Formula	Space group	Functional	Mean atomic volume [Å3/atom]
RhCuAl6	Fm-3m	PET-OMAD-S (machine-learned potential)	14
ScMg2Sb	P4/mmm	PBEsol	21
Li2HfZn3	P4/mmm	PBEsol	15
Mn2CoGa	P4mm	r2SCAN	13